First-principles data

| compound | space group | case | theory | total spin moment ms of the cell [Bohr magnetons] | maximum site-projected spin moment [Bohr magnetons] |
|---|---|---|---|---|---|
| Ge5SiN8 | I-4 | neutral N vacancy (next to 3 Ge), 28-atom cell | r2SCAN+D3(BJ)-ATM | 1 | 0.098 |
| SrMn2O4 | C2/c | Zn substituting for Mn (site 1 of 2), 1 in 8 | r2SCAN | 3.001 | 3.107 |